Calculated properties

ZrNb2C2 in Immm, No. 71 was studied in r²SCAN, where its colour CIELAB (L*) equals 74, its colour CIELAB (a*) equals 0.00, its colour CIELAB (b*) equals 0.00 and its colour CIELAB (C*) equals 0.00. Within r2SCAN+rVV10, Hg2HfCl5 in P-1, No. 2 is found to have a colour CIELAB (L*) of 42, a colour CIELAB (a*) of 1, a colour CIELAB (b*) of -3 and a colour CIELAB (C*) of 4.